Calculated properties

- ordered Mg0.25Zn0.5Cd0.25O in Pm: GGA-PBEsol (remark: doubtful) ε(0) 9.8
- ordered Sc0.5Al0.5N in C2/m: GGA-PBE ε(0) 50.8
- HfSiO4 in Cmmm: GGA-PBE ε(0) 24.9 [lab value: HfSiO4 (amorphous): static permittivity = 15]
- CdTiO3 in R3c: GGA-PBEsol ε(0) 41.7 [lab value: CdTiO3 (phase not stated): static permittivity = 200 (293 K)]
- YInSi2O7 in C2: GGA-PBEsol ε(0) 9.2
- B3 AlP: GGA-PBE ε(0) 10.4 [lab value: static permittivity = 9.8 (zincblende, 298 K)]
- ordered Sc0.25Ga0.25Al0.5N in Pmm2: GGA-PBEsol ε(0) 46.0
- BeCd2Te3 in Imm2: r²SCAN ε(0) 10.4